Calculated properties

Task: estimate the HSE06 result for V_O–H complex near the a-La2O3/a-SiO2 interface (at a depth of 1.6 Å in amorphous SiO2 from interface 1) (remark: one site in one model; shallow levels aren't counted; the passivant doesn't stay bonded at the defect; the defect moves or rebonds away from this site; its depth differs with its charge).
Answer: stable charge state at the VBM of amorphous La2O3 3 e and stable charge state with the Fermi level at the conduction band minimum of a-La2O3 -1 e